First-principles data

Q: What does r2SCAN+rVV10 give for a surface S atom (bonded to H, and to 2 O of the adsorbate; 0.9 Å above the adsorbate-free surface's top heavy atom) beside reacted O3 (split into HO2 (with H from the slab, on S) and HOS (with SH from the slab, on Zn)) on zinc-blende ZnS(110) at 1 ML H$_{2}$S (one per top Zn), a third of it split into SH and H (coverage 0.82 per nm²) (remark: the surface is metastable, as it has a lower form; other products may be lower)?
A: The sulfur–hydrogen bond length is 1.38 angstrom, the shortest S–O bond length to the adsorbate is 1.50 angstrom and the distance from S to its farthest bonded O neighbour in the adsorbate is 1.60 angstrom.

Q: What does r2SCAN + T-matrix and Boltzmann transport give for a $\mathrm{Co_{Zn}}$ center in GaInZnO$_{4}$ (R3m) (ordered model, charge +1, 4 unpaired electrons, no free-carrier scattering, averaged over directions) (remark: this method missed its lab check on dopants that give free carriers; the defect's scattering is probably a little low; leaves out scattering by the defect's spin or reorientation; the change in the bonds probably reaches beyond the atoms calculated; the real, disordered material conducts heat much less well)?
A: The n$_{defect}$ for a 10% reduction in κ$_{L}$ at 300 K is 1.6e+20 cm⁻³.

Task: estimate the HSE06 hybrid DFT result for a $\mathrm{Cr_{C}}$ center in Si$_{2}$CN$_{4}$ (Aea2) (with the pure elements as reservoirs) (remark: a hybrid suits this metal reservoir poorly; not checked against measurements).
Answer: formation energy in the -2 charge state with the Fermi level at the valence band maximum 10.53 eV and formation energy in the -4 charge state with the Fermi level at the valence band maximum 21.86 eV

Q: What does DFT (PBEsol) give for the band of the antisymmetric Mo-Cl stretch of Cl bonded to Mo (mixed with the skeletal bend at Mo bonded to two Cl, N and two O; one mode per cell) at the reacting site after the step O-MoOCl3* + NH3 → O-MoOCl2(NH2)* + HCl (earlier: MoOCl4 binds at O-H and loses Cl as HCl) on α-cristobalite SiO2(101) with 4.9 single silanols per nm² (1.6 nm² cell) (remark: such values missed their lab check in r2SCAN+rVV10; the product may have lower forms; less sure, as it couples to atoms that were held)?
A: The harmonic vibrational wavenumber ν̃ is 302 cm-1.

Q: What does r2SCAN+rVV10 on rev-vdW-DF2 geometries give for an ordered monolayer of the carboxylic acid C12H22O2 (R-COOH → RCOO* + ½ H2, R = undec-10-enyl) on clean Ta(110) single-crystal surface (remark: not checked against measurements; a small difference, which magnifies errors; at one density or more, a carboxylate has bent over, and binds through its carbon too)?
A: The differential reaction energy per molecule from 3.72 to 4.35 molecules/nm² (negative = favorable) is -3.5 eV and the differential reaction energy per molecule from 4.35 to 5.21 molecules/nm² (negative = favorable) is -3.2 eV.

Task: estimate the RPBE//rev-vdW-DF2 result for the surface reaction Si$_{3}$H$_{8}$* → SiH$_{3}$SiH$_{2}$SiH$_{2}$* + H* on the (110) face of CsCl-type RuSi with mixed Ru–Si termination and 6.2 preadsorbed CO per nm² (0.97 nm² cell) (remark: not checked against measurements; it may split as it lands).
Answer: reaction energy with each species adsorbed separately -0.28 eV

Q: What does r2SCAN with a full core hole give for an O atom (of a hydroxyl; neighbours In at 2.17 Å (which has 6 O), In at 2.19 Å (6 O), In at 2.24 Å (6 O); H at 1.013 Å; 1.01 Å from the defect) at interstitial H (charge +1; as a hydroxyl; nearest metals In at 2.4 Å, In at 2.6 Å, In at 2.7 Å, In at 2.7 Å and Ga at 2.9 Å) in amorphous oxide of In and Ga in the atomic ratio 2:1 (remark: such values missed their lab check; a learned potential made the glass)?
A: The E$_{onset}$(with defect) − E$_{onset}$(without defect) for the same atom's O K-edge absorption is 2.01 eV and the defect-induced shift of the same atom's O K-edge absorption centroid is 1.07 eV.

Q: What does G0W0@ωB97X-D3(BJ)//ωB97X-D3(BJ) give for gaseous Cu(nacnac)(PH3) (name: (N,N'-dimethyl-2,4-pentanediiminato)(phosphine)copper) (remark: not checked against measurements)?
A: The binding energy of occupied level 13, counted from the highest, with levels of like energy grouped is 12.4 eV, the binding energy of occupied level 14, counted from the highest, with levels of like energy grouped is 13.5 eV, the binding energy of occupied level 15, counted from the highest, with levels of like energy grouped is 13.7 eV, the binding energy of occupied level 16, counted from the highest, with levels of like energy grouped is 14.0 eV, the binding energy of occupied level 17, counted from the highest, with levels of like energy grouped is 14.2 eV and the binding energy of occupied level 18, counted from the highest, with levels of like energy grouped is 14.3 eV.